Crystal; Symmetry; System; measured; Theory; Result
ahrensite (Fe2SiO4); -; -; Fe2SiO4 (olivine, Pnma): ordered moment 3.9 μB (for Fe, Fe II site, neutron diffraction); DFT (PBEsol); "density of states N(E) averaged over approximately EF ± 0.4 eV 0.406 states/eV per atom; spin polarization near EF -99.52 %; largest atomic spin magnetic moment 3.564 μ_B"
Sb10 Te3; #166; -3% biaxial strain parallel to (0001); -; LAK; density of states N(E) averaged over approximately EF ± 0.4 eV 0.218 states/eV per atom